Simulation summary

When BaCu4P2 (R-3m) is calculated with DFT-PBEsol, the B_0 is 100 GPa.
When CaPdGe2 (Cmcm) is calculated with PET-MAD-S 1.6 (machine-learned potential), the B_0 is 75 GPa.
We ran PET-OMat-S (machine-learned potential) on Ag2HgSiSeTe3 (Cm) and found that its B_0 is 33 GPa.
When Cd2HgSTe2 (I-4m2) is calculated with Stillinger-Weber (force field), the B_0 is 47 GPa.
When Ti5In (P-62m) is calculated with MACE-MPA-0 (machine-learned potential), the B_0 is 111 GPa.
When FeAg6Cu2 (Fmmm) is calculated with EAM (force field), the B_0 is 118 GPa.
We ran PET-OMAD-S (machine-learned potential) on In3Ga2AlN6 (R3) and found that its B_0 is 154 GPa.
When BSiGeP (P-4) is calculated with PET-OMat-S (machine-learned potential), the B_0 is 107 GPa.
When InAl4AsSbP3 (Cm) is calculated with PET-OMat-S (machine-learned potential), the B_0 is 66 GPa.
When Cs2PdTeSe (Pmc21) is calculated with DFT-r2SCAN, the B_0 is 25 GPa.
We ran DFT-PBEsol on Mg4Cu2Zn (R-3m) and found that its B_0 is 57 GPa.
When Pb4Hg4Se7S (P3m1) is calculated with PET-MAD-S 1.6 (machine-learned potential), the B_0 is 39 GPa.